r2SCAN+rVV10 with HSE06 band edges gives CaSnF$_6$(01$\bar{1}$2) with a Na$_2$Te(111) overlayer an E$_v$(Na$_2$Te) - E$_v$(CaSnF$_6$) of 6.59 eV and an E$_c$(Na$_2$Te) - E$_c$(CaSnF$_6$) of 1.33 eV.
r2SCAN+rVV10 with HSE06 band edges gives AlGaN$_2$(010) [wurtzite (10-10)] with a Cu$_2$MgSiSe$_4$(110) overlayer an E$_v$(Cu$_2$MgSiSe$_4$) - E$_v$(AlGaN$_2$) of 1.89 eV and an E$_c$(Cu$_2$MgSiSe$_4$) - E$_c$(AlGaN$_2$) of -0.39 eV.
r2SCAN+rVV10 with HSE06 band edges predicts that hexagonal BN(0001) with an AlSb(110) overlayer has an E$_v$(AlSb) - E$_v$(BN) of 1.69 eV and an E$_c$(AlSb) - E$_c$(BN) of -2.27 eV.
r2SCAN+rVV10 with HSE06 band edges predicts that PbZrO$_3$(100) with a LaCuOS(102) overlayer has an E$_v$(LaCuOS) - E$_v$(PbZrO$_3$) of 0.52 eV and an E$_c$(LaCuOS) - E$_c$(PbZrO$_3$) of -0.15 eV.